Simulation summary

formula & system & theory & remark & result \\
\hline
asymmetric 40.5° grain boundary (5 -14 3)/(-5 -13 6) (Σ23) in CsCl-type ScAl & - & LAK + Landauer transport & the same calculation in r2SCAN missed its lab check on pure metals' clean boundaries; may depend on the cell's size & resistance-area product 4.57 fΩ m²; mean electron reflection probability 63.2 %; Landauer conductance divided by cross-sectional area 0.1382 ×10¹⁵ S/m² \\
the Σ41 (443)[1-10] symmetric tilt grain boundary in fcc Ir & - & r2SCAN + Landauer transport & this method missed its lab check; a lower structure may exist & resistance-area product 0.510 fΩ m²; mean electron reflection probability 49.3 %; Landauer conductance divided by cross-sectional area 0.9671 ×10¹⁵ S/m² \\
fcc Cu(111)/Ir(111) bimetal junction with fcc Ir & listed from the bottom up, coherent, strained by up to 3.8%, close-packed rows parallel & LAK + Landauer transport & the same calculation in r2SCAN missed its lab check; an idealized interface & resistance-area product 0.442 fΩ m²; electron reflection coefficient R (mean), bottom Cu side incidence 21.0 %; average electron reflection coefficient, incident from the top Ir 56.1 %; Landauer conductance divided by cross-sectional area 0.8720 ×10¹⁵ S/m² \\
Σ7 (111) twist grain boundary in fluorite NiSi2 & - & PBEsol + Landauer transport & the same calculation in r2SCAN missed its lab check on pure metals' clean boundaries & resistance-area product 3.50 fΩ m²; mean electron reflection probability 68.2 %; Landauer conductance divided by cross-sectional area 0.1949 ×10¹⁵ S/m² \\
Σ7 (321)[-111] symmetric tilt grain boundary in CsCl-type RhAl & - & r2SCAN + Landauer transport & this method missed its lab check on pure metals' clean boundaries & resistance-area product 3.15 fΩ m²; mean electron reflection probability 57.1 %; Landauer conductance divided by cross-sectional area 0.1814 ×10¹⁵ S/m² \\
Σ83 (735)[11-2] symmetric tilt grain boundary in fcc Cu & - & r2SCAN + Landauer transport & this method missed its lab check & resistance-area product 0.196 fΩ m²; mean electron reflection probability 18.2 %; Landauer conductance divided by cross-sectional area 0.9288 ×10¹⁵ S/m² \\
L12-Al$_3$Sc(111)/S (8.1 nm⁻²)/L12-Al$_3$Sc(111) stack & listed from the bottom up, close-packed rows parallel, the two leads aligned & r2SCAN + Landauer transport & this method missed its lab check on sharp joins of pure metals; an idealized interface & resistance-area product 2.30 fΩ m²; mean electron reflection probability 55.3 %; Landauer conductance divided by cross-sectional area 0.2410 ×10¹⁵ S/m² \\
fcc Rh(111) / Mo-terminated A15 Mo3Si(001) junction & listed from the bottom up, matched at 15:4 surface cells, strained by up to 1.4%, each crystal's close-packed rows turned from the last one's by 14° & PBEsol + Landauer transport & the same calculation in r2SCAN missed its lab check on sharp joins of pure metals; an idealized interface; may not be converged & resistance-area product 1.32 fΩ m²; electron reflection coefficient R (mean), bottom Rh side incidence 79.1 %; ⟨R⟩ from the top Mo$_3$Si side 42.2 %; Landauer conductance divided by cross-sectional area 0.4582 ×10¹⁵ S/m² \\
the Σ29 (520)[001] symmetric tilt grain boundary in fcc Rh & - & r2SCAN + Landauer transport & this method missed its lab check; may not be converged & resistance-area product 0.474 fΩ m²; mean electron reflection probability 52.8 %; Landauer conductance divided by cross-sectional area 1.114 ×10¹⁵ S/m² \\
(1 1 10)[1$\bar{1}$0] symmetric tilt grain boundary in C11b WSi$_2$ & - & r2SCAN + Landauer transport & this method missed its lab check on pure metals' clean boundaries; sensitive to the cell, as the crystal has few channels; may not be converged & resistance-area product 8.83 fΩ m²; mean electron reflection probability 56.7 %; Landauer conductance divided by cross-sectional area 0.06419 ×10¹⁵ S/m² \\
fcc copper(111) electrodes sandwiching roughly 15 Å of melt-quenched TiN & mean of 3 small samples, listed from the bottom up, close-packed rows parallel, the two leads twinned & r2SCAN + Landauer transport & this method missed its lab check on sharp joins of pure metals; a learned potential made the glass; the film is partly ordered & resistance-area product 5.34 fΩ m² \\
the MnP-type NiSi(010) / 7 C atoms per nm² / MnP-type NiSi(010) junction & listed from the bottom up, close-packed rows parallel & PBEsol + Landauer transport & the same calculation in r2SCAN missed its lab check on sharp joins of pure metals; an idealized interface; a lower structure may exist & resistance-area product 2.81 fΩ m²; mean electron reflection probability 61.5 %; Landauer conductance divided by cross-sectional area 0.2190 ×10¹⁵ S/m² \\